Task: estimate the optB88-vdW//rev-vdW-DF2 result for the reaction 3 MoO2Br2(g) + 10 SiCl4(g) + 20 H2(g) → Mo3Si(s) + 3 SiBr2(g) + 6 SiO(g) + 40 HCl(g) (remark: this method missed its lab check, putting depositions too far uphill).
Answer: electronic reaction energy 40.86 eV, reaction free energy with each gas at 1 bar (200 °C) 27.82 eV, reaction free energy with each gas at 1 bar (300 °C) 25.15 eV and reaction free energy with each gas at 1 bar (400 °C) 22.52 eV

Q: What does r²SCAN give for an In atom (bonded to 6 O; to 5 O without the defect; 2.63 Å from the defect) at interstitial H (charge -1; as a hydroxyl; nearest metals Zn at 2.6 Å, In at 2.6 Å, In at 2.7 Å, Ga at 3.0 Å and In at 3.4 Å) in amorphous InGaZnO4 (cooled at 270 K/ps) (remark: such values missed their lab check, which had only other elements; a learned potential made the glass; metals trap two of the electrons, and in HSE06 such forms are almost never as stable as charge +1)?
A: The quadrupole coupling C_Q of ¹¹⁵In is 62 MHz and the field-gradient asymmetry η is 0.85.

Task: estimate the binary-encounter-Bethe (BEB) theory on Hartree-Fock orbitals with an ωB97M-V threshold result for gaseous ZnCl2(NCMe) (name: (acetonitrile)dichlorozinc) (remark: not checked against measurements).
Answer: total electron-impact ionization cross section at 100 eV 14.6 Å², total electron-impact ionization cross section at 200 eV 11.8 Å², total electron-impact ionization cross section at 500 eV 7.21 Å² and total electron-impact ionization cross section at 1000 eV 4.48 Å²

Task: estimate the r²SCAN+rVV10 result for polar Pca2₁ HfO₂ containing Mg on 3.12% of cation sites together with compensating O-site vacancies on 1.56% of O sites (film orientation (001), +2% biaxial strain, Hf₃₁MgO₆₃ simulation cell, one quasi-random structure) (remark: not checked against measurements).
Answer: mean static permittivity (at fixed strain) 22.9, static permittivity normal to the film (at fixed strain) 23.5, mean optical permittivity 4.65, static permittivity along the long axis a (at fixed strain) 19.7, static permittivity along b (at fixed strain) 25.6 and static permittivity along the polar axis c (at fixed strain) 23.5

Q: What does transition-state theory on HSE06-D3(BJ)//r²SCAN+rVV10 give for the reaction O-H* + TiBr4 → O-TiBr3* + HBr (first ligand exchange) on α-cristobalite SiO₂(101) surface with 4.9 single silanol groups/nm² (in-plane supercell area of 1.63 nm²) (remark: r2SCAN+rVV10 missed its lab check on barriers)?
A: The log10 of the rate constant of crossing the barrier in s⁻¹ (from the adsorbed state, 300 °C) is 7.2 and the log10 of the rate constant of crossing the barrier in s⁻¹ (from the adsorbed state, 400 °C) is 7.9.

Q: What does rev-vdW-DF2//r²SCAN+rVV10 give for the reaction RuO4 → RuO3* + O* at a full inhibitor layer of methanethiol (bound by MeSH → CH3S* + ½ H2; 6.1 per nm²) on bare Cu(111) (1.48 nm² cell) (remark: not checked against measurements)?
A: The transition-state energy (relative to the separated reactants) is -0.50 eV, the shift of the transition-state energy by the inhibitor (inhibited less uninhibited surface, each at its best site) is 1.30 eV and the reaction energy (from the separated reactants to the adsorbed products) is -1.19 eV.

Task: estimate the B2GP-PLYP-D3(BJ)//ωB97X-D3(BJ) result for the gas-phase dissociative ionization e⁻ + Hacnac → CH3C(O)CHC(CH3)NH⁺ (rearranged) + CH3 + 2 e⁻ (parent molecule: 4-methylamino-3-penten-2-one) (remark: this method's mean absolute error is over its lab check's limit).
Answer: thermochemical threshold energy at 0 K 10.95 eV

Task: estimate the binary-encounter-Bethe (BEB) theory on Hartree-Fock orbitals with an ωB97M-V threshold result for gaseous SiCl(NH2)3 (name: triaminochlorosilane) (remark: not checked against measurements).
Answer: peak total electron-impact ionization cross section 13.3 Å² and electron energy at the peak of the ionization cross section 76 eV

Task: estimate the DFT-LDA result for the 8-formula-unit perovskite SrHfO₃ cell containing 2 Y in place of Sr and 1 vacant Sr site (min-energy config. found, stress = 0, SG Pm, axes apc ≤ bpc ≤ cpc) (remark: the same calculation in PBEsol on the r2SCAN+rVV10 structure missed its lab check).
Answer: optical permittivity along a 4.41, optical permittivity along b 4.44 and optical permittivity along c 4.53

Task: estimate the rev-vdW-DF2 result for CH₃CH₂CH₃(a) → CH₃CH₂CH₂(a) + H(a) on the Mo(110) facet (remark: not checked against measurements).
Answer: reaction energy (each species adsorbed separately) -0.77 eV

Task: estimate the HSE result for S on Si's site in diamond cubic Si (Fd-3m) (charge +1, spin 1/2, about C3v symmetry, nucleus: Si with 3 Si at 2.35 Å and 1 S at 2.42 Å, 3.97 Å from the atom with the most spin).
Answer: net spin on the atom (in its Voronoi cell) 0.099 electrons, net s spin on the atom (in its PAW sphere) 0.003 electrons and net p spin on the atom (in its PAW sphere) 0.033 electrons

Q: What does detailed balance with unit sticking on optB88-vdW//rev-vdW-DF2 give for Al/Co-terminated CoAl(110) with adsorbed AlCl₂I (remark: the same calculation in rev-vdW-DF2 missed its lab check on binding energies; a pose with a barely broken bond is lower; some starts fell apart, so it may be short-lived)?
A: The log10 of the desorption rate constant in s⁻¹ (200 °C) is -8.4, the log10 of the desorption rate constant in s⁻¹ (300 °C) is -4.1 and the log10 of the desorption rate constant in s⁻¹ (400 °C) is -1.0.